DFT results

When triclinic Co3TeO8 (P1) is calculated with HSE, the theoretical minimum direct energy gap is 1.35 eV and the theoretical band gap with SOC is 1.22 eV.
When Mg3AgZn (Cmcm) is calculated with r²SCAN, the unscreened intraband plasma energy is 7.54 eV, the minimum unscreened ħω_p over polarizations is 7.35 eV, the lowest plasmon energy is 10.72 eV, the −Re(ε)/Im(ε) at a wavelength of 633 nm is 1.9, the solar absorptance of an opaque sample is 17 % and the luminous transmittance T_lum for a 10 nm thin film is 21 %.
When trigonal La2Ga6Sn (P-3m1) is calculated with r²SCAN, the mean Bader charge on lanthanum atoms is 1.35 e, the mean Bader charge on gallium atoms is -0.41 e and the mean Bader charge on tin atoms is -0.23 e.
We ran r²SCAN on orthorhombic Pt5Zn6 (Immm) and found that its intraband plasma frequency is 5.47 eV, its rms Fermi velocity ⟨v_F²⟩^(1/2) is 8.98 ×10⁵ m/s, its interconnect figure of merit ρλ is 15.8 ×10⁻¹⁶ Ω m², its minimum plasma frequency is 4.19 eV, its largest principal plasma frequency is 6.35 eV and its ρ × λ (best axis) is 11.7 ×10⁻¹⁶ Ω m².
When tetragonal CrMn2Ir (P4/mmm) is calculated with r²SCAN, the Cr-3d N(EF) per eV per Cr atom is 0.31, the Mn-3d N(EF) per eV per Mn atom is 0.15 and the Ir-5d N(EF) per eV per Ir atom is 0.26.
We ran r²SCAN on Cu8Ga2Al (C2/m) and found that its elastic constant C11 is 215 GPa, its elastic constant C12 is 136 GPa, its elastic constant C13 is 78.5 GPa, its elastic constant C22 is 170 GPa, its elastic constant C23 is 137 GPa and its elastic constant C33 is 227 GPa.
When PdZnAl3 (Cmce) is calculated with r²SCAN, the ε2^inter(0.5 eV) is 123, the ε2^inter(0.75 eV) is 65, the ε2^inter(1 eV) is 39, the ε2^inter(1.25 eV) is 29, the ε2^inter(1.5 eV) is 40 and the ε2^inter(2 eV) is 42.
We ran r²SCAN on orthorhombic SmPtSn (Pnma) and found that its absorption cross section per unit volume of a small sphere in water from 400 to 700 nm is 17 μm²/μm³ and its absorption cross section per unit volume of a small sphere in water from 700 to 1350 nm is 7.2 μm²/μm³.
We ran r²SCAN on orthorhombic CoNiSi (Pnma) and found that its incompressibility is 210 GPa.
We ran r²SCAN on orthorhombic Pd2ZrGa (Pmmn) and found that its theoretical energy gap is 0.00 eV.
When tetragonal Ni5CuSb2 (I4/mmm) is calculated with r²SCAN, the magnetization M is 0.15 μ_B/atom.
When NiCd (Fd-3m) is calculated with r²SCAN, the magnetization M is 0.23 μ_B/atom.